First-principles data

RbVI3 (P63/mmc) (fixed CsVI3 cell) was studied in B3LYP, where its magnetic moment equals 0.60 Bohr magnetons per atom. D019 Fe3Ga (P63/mmc) was studied in PBEsol+SOC, where its magnetic moment equals 1.59 Bohr magnetons per atom. Within mTASK, LaMnSbO6 (P312) (biaxial ε∥ = -1%, (10-10) plane) is found to have a magnetic moment of 0.33 Bohr magnetons per atom. Within HISS, K2V2Br5Cl (Amm2) (remark: not the ground state) is found to have a magnetic moment of 0.60 Bohr magnetons per atom. LaFeF6 (Fm-3m) was studied in CAM-B3LYP, where its magnetic moment equals 0.62 Bohr magnetons per atom. Within r²SCAN, Mn3HgTe4 (P1) (-3% uniaxial strain along [010]) is found to have a magnetic moment of 0.00 Bohr magnetons per atom. Within MN15-L, alpha-O (C2/m) is found to have a magnetic moment of 1.00 Bohr magnetons per atom. Within GGA-PBEsol, LaRhBiO6 (P312) is found to have a magnetic moment of 0.11 Bohr magnetons per atom. Y6Co4NiPd (I4/mmm) was studied in r²SCAN+rVV10, where its magnetic moment equals 0.19 Bohr magnetons per atom. full-Heusler Co2FeAl (biaxial ε∥ = -1%, (001) plane) was studied in rMS-RPBEl, where its magnetic moment equals 1.25 Bohr magnetons per atom. Measurements on unstrained Co2FeAl (Fm-3m) find a saturation moment per atom of 1.38 μB. Within LDA, BaMn2SbAs (I4mm) (remark: not the ground state) is found to have a magnetic moment of 0.74 Bohr magnetons per atom. VZrS3Te (P3m1) (on the lattice of HfZrS3Te) was studied in LDA, where its magnetic moment equals 0.20 Bohr magnetons per atom.